Simulation summary

With vdW-DF-cx, we obtain for MgCd3SeTe3 (space group Pmm2) (+1% uniaxial strain along [010]) a calculated E_gap of 0.81 eV.

Calculations on Sb2STeSe (space group P2/m) with r2SCAN+rVV10 yield a V/N of 28.1 Å^3/atom.

With PET-OMAD-S+D3(BJ) (machine-learned potential), we obtain for BiSb3Se4Te2 (space group Cm) a shear modulus (VRH average) of 20.91 GPa, a VRH-averaged elastic modulus E of 54.86 GPa, an ω_max(Γ) of the simulation cell of 186.9 cm-1, a mixing enthalpy with respect to R3m Sb2Se2Te and R3m Bi2Se2Te of 3.188 meV/atom and a Poisson's ratio (Hill) of 0.312.

Calculations on wurtz-stannite Cu2CdSiSe4 (+1% uniaxial strain along [010]) with SevenNet-l3i5 (machine-learned potential) (remark: without LO-TO splitting) yield a highest Γ-point phonon frequency of 386 cm-1.